## amorphous SiO2 with 4.1 OH per nm², reaction [C6H6N]* + MoO2Cl2 → Cl* + [C6H6N]MoO2Cl at a full inhibitor layer of aniline (bound by aniline + OH* → C6H6N* + H2O; 3.4 per nm²), less one molecule per cell,, 1.45 nm² cell, gas at 10 Pa
transition-state theory on rev-vdW-DF2//r²SCAN+rVV10 results
remark: not checked against measurements; one patch of a glass that a learned potential made; the slab has a lower form; with estimated vibrations
log10 of the rate constant of the reaction from the adsorbed state in s⁻¹ (400 °C): 1.7